At the HISS level, a N dopant on an O site (N$_{O}$) in hexagonal La$_{2}$O$_{3}$ (spin state with total moment 1 μB for defect charge +6 and 0 μB for defect charge +5, metastable form of the defect at charge +5) (remark: it has rearranged away from the named sites; one charge is never the lowest (negative U); an unsure charge correction; the host itself traps this carrier about as well; this method missed its lab check) shows a transition level above valence band (+6/+5) of 0.92 eV and a transition level below conduction band (+6/+5) of 4.98 eV.
At the r²SCAN-D4/SMD//B3LYP-D4 level, the aqueous cleavage of the Si-Ge bond of Si(GeH3)3-GeH3 (a cluster model of SiGe) by water (helped by H3PO4) (3 further explicit waters, etchant at 1 mol/L, direct path with no adduct) (remark: this method missed its lab check; the change with temperature is unreliable; rough, as its top isn't a saddle; ωB97M-V's barriers for Ge and SiGe are far above those from measured etch rates) shows a log10 of the Eyring rate per bond in s⁻¹ (80 °C, 1 mol/L of etchant) of -10.1 and a log10 of the Eyring rate per bond in s⁻¹ (160 °C, 1 mol/L of etchant) of -7.7.
At the r²SCAN level, P trapped at a vacancy of Ti in TiAlN2 (space group I41/amd) (remark: not checked against measurements; the small cell strains the interstitial, raising its energy; the lone vacancy reconstructs, with one Al atom moved from its own site to a site of Ti) shows a log10 of the vacancies per host atom needed to trap half of the P (100 °C) of -47.5, a log10 of the vacancies per host atom needed to trap half of the P (400 °C) of -26.5 and a log10 of the vacancies per host atom needed to trap half of the P (800 °C) of -16.8.
At the detailed balance with unit sticking on optB88-vdW//rev-vdW-DF2 level, CF2O adsorbed on Rh(100) (remark: the same calculation in rev-vdW-DF2 missed its lab check on binding energies; some starts fell apart, so it may be short-lived) shows a log10 of the desorption rate constant in s⁻¹ (200 °C) of 9.1, a log10 of the desorption rate constant in s⁻¹ (300 °C) of 10.4 and a log10 of the desorption rate constant in s⁻¹ (400 °C) of 11.4.
At the RPBE ΔSCF on r²SCAN+rVV10 geometries level, a surface Al atom (bonded to 8 Al, and to Co of the adsorbate; 0.1 Å below the adsorbate-free surface's top heavy atom; one of 2 alike) beside the adsorbed product of the step Co(C5H5)(CO)* → Co(C5H5)* + CO* (earlier: CoCp(CO)2 dissociates at its bond to CO) on bare Al(111) surface (adsorbate coverage of 0.91 per nm²) (remark: its lab check passed, but had no case like this; the product may have lower forms) shows a core-level Al 2p3/2 binding energy (from the Fermi level, calibrated to one measured line) of 72.35 eV and a core-level Al 2p3/2 binding-energy shift (relative to the substrate's own line) of -0.30 eV.
According to optB88-vdW//rev-vdW-DF2, the reaction acac* → CH3C(O)CHC(CH2)O* + H* on Al/Cu-terminated θ-CuAl2(101) (acac: acetylacetonate) (remark: the same calculation in rev-vdW-DF2 missed its lab check) has an activation barrier from the adsorbed reactant of 1.06 eV.
At the HSE06 level, the complex formed by a Li dopant on an Al site and a N monovacancy (Li$_{Al}$–V$_{N}$) in wurtzite AlN (space group P6$_{3}$mc) (charge 0, spin 1/2, about Cs symmetry, nucleus: Al with 4 N at 1.86 to 1.91 Å, 3.0 Å from the atom with the most spin, mean of 2 alike) (remark: rough, as it's sensitive to the k-mesh; the isotropic part lacks core polarization) shows an isotropic ²⁷Al hyperfine coupling a of 10.8 MHz and an axial ²⁷Al hyperfine coupling b (A∥ = a + 2b) of 0.81 MHz.
At the PBEsol (partly with r²SCAN force constants) + T-matrix and Boltzmann transport level, a Ta dopant on an Al site (Ta$_{Al}$) in zinc-blende AlAs (defect charge +2, concentration 1e20 cm⁻³, carrier-phonon scattering not included) (remark: the same calculation in r2SCAN missed its lab check on dopants that give free carriers; the defect's scattering is probably a little low; from a small supercell, whose images affect the defect strongly) shows a lattice thermal conductivity at 300 K (free paths limited by boundaries to 20 nm) of 5.29 W/(m K), a lattice thermal conductivity at 300 K (free paths limited by boundaries to 100 nm) of 9.33 W/(m K) and a lattice thermal conductivity at 300 K (free paths limited by boundaries to 1000 nm) of 14.2 W/(m K).
At the RPBE on rescaled r²SCAN geometries level, a freestanding 0.73 nm (100) film of cubic AlPt (space group P2$_{1}$3) (6-atomic-layer slab, both sides Al/Pt-terminated and cleaved 0.92 Å above the next Al/Pt plane, top side covered by an ordered H overlayer (4.2 atoms nm⁻²), at 300 K, current parallel to the more conductive in-plane <100> axis) (remark: not checked against measurements) shows a ballistic conductance per width (Fermi level shifted by -0.2 eV) of 5.14 G₀/nm, a ballistic conductance per width (Fermi level shifted by -0.1 eV) of 4.41 G₀/nm, a ballistic conductance per width (Fermi level shifted by +0.1 eV) of 3.62 G₀/nm and a ballistic conductance per width (Fermi level shifted by +0.2 eV) of 3.42 G₀/nm.
According to r²SCAN+rVV10, the reaction C2H5* + H* → C2H6(g) (recombinative desorption) at two bonded surface atoms (Ga-C2H5 and As-H) on otherwise clean GaAs(110) (1.35 nm² cell) has a zero-point correction to the activation barrier of -0.07 eV and a zero-point correction to the reaction energy (to the separated products) of 0.06 eV.
At the ωB97X-D3(BJ) level, the vapor-phase oxidative addition (OA) step IrCl3 + Si2H6 → Ir(SiH3)2Cl3 (remark: a species has a lower, rearranged form) shows a reaction entropy at 298 K and 1 bar of -182.3 J/(mol K) and a zero-point contribution to the reaction enthalpy of 12.5 kJ/mol.
At the r²SCAN level, a Ga atom (bonded to 5 O; 3.75 Å from the defect) at an O vacancy holding one H (charge +1; as H on metal; the missing O was bonded to 1 Ga and 3 Zn; nearest metals Zn at 1.9 Å, Ga at 2.0 Å, Zn at 2.0 Å, Zn at 2.4 Å and Zn at 3.1 Å) in amorphous Ga-Zn oxide (Ga:Zn = 1:5) (remark: such values missed their lab check; a learned potential made the glass) shows a quadrupole coupling C_Q of ⁷¹Ga of 9.1 MHz and a field-gradient asymmetry η of 0.52.
At the RPBE level, cubic ZnTe (space group F-43m) (tensile axis ∥ [111], all other σ$_{ij}$ = 0) (remark: the same calculation in r2SCAN missed its lab check) shows an ideal tensile strength (first peak of the true stress) of 5.13 GPa.
According to r²SCAN, cubic ZrN (space group Fm-3m) (pure shear stress on the (110) plane in the [1-10] direction) (remark: this method missed its lab check; in r2SCAN an instability sets in before the peak) has an ideal shear strength (first peak of the true stress) of 26.3 GPa and a ratio of the ideal strength to the shear modulus of 0.126.
At the r²SCAN level, an O atom (bonded to 1 In, 1 Ga and 2 Zn at 1.86 to 2.27 Å) in a-In–Ga–Zn–O with cation ratio In:Ga:Zn = 1:3:2 (defect-free, melt-quenched sample 8) (remark: such values missed their lab check; a learned potential made the glass) shows a quadrupole coupling C_Q of ¹⁷O of 2.40 MHz and a field-gradient asymmetry η of 0.54.
At the RPBE//r²SCAN+rVV10 level, the reaction SiH2Cl* + H* → SiH2* + HCl(g) (elimination from an adsorbed fragment; the group's Cl leaves with the other site's H, and its Si atom bonds to that site) at neighbouring atoms of two dimers in one row (Si-SiH2Cl and Si-H) on Si(001)-(2×1):H surface, apart from the reacting sites (2.36 nm² surface cell) (remark: not checked against measurements) shows an activation barrier (largest rise from a minimum to a saddle) of 2.76 eV.